Calculated properties

freestanding (001)-oriented Hf0.5Zr0.5O2 thin film 6 cation layers thick, cut from the ferroelectric orthorhombic Pca2_1 phase, polar axis c, Hf and Zr in alternate planes, with 1 × (3 O replaced by 2 N) on each face per 26 Å² cell, faces named by its polarization as cut by r²SCAN on r²SCAN+rVV10 geometries (remark: not checked against measurements; the film left that phase as it relaxed, and what it became depends on the search) => ΔE_vac (P+ surface minus P− surface) 1.46 eV